Pt₆Ni₂Al, (001) film, ~8 Å thick, indexed on the ordered crystal's axes, outermost Pt replaced by Pd; rMS-RPBEl; net magnetic moment: 0.29 μB/atom
MnFePtNi (Imm2, orthorhombic), Cu dopant on a Ni site, 1 out of 8; r²SCAN; density of states within about 0.4 eV of the Fermi level: 0.919 states/eV per atom; spin polarisation near the Fermi level: -3.17 %; net spin moment of the cell: 0.510 μB; largest spin moment on one atom: 3.640 μB